Computed values

ZrAgCd₂ (P4/mmm), same cell size and shape as ZrAgIn₂ by WC -> electronic density of states near the Fermi level (within about 0.2 eV) 1.049 states/eV per atom, average Fermi velocity 3.359 10⁵ m/s